Computed values

transition-state theory on RPBE with r2SCAN+rVV10's prefactor run on lone Pt adatom on stepped Al(111) at the B step (triangular microfacet) (remark: the same calculation in r2SCAN+rVV10 missed its lab check on barriers; the adatom is metastable, as it's lower once it enters or rearranges the surface; the prefactor is assumed, and may be tenfold off; only a scale, as the barrier is under 3 kT) finished: Γ_hop per path on the terrace at 250 °C = 1.7e+11 s⁻¹, Γ_hop per path on the terrace at 400 °C = 3e+11 s⁻¹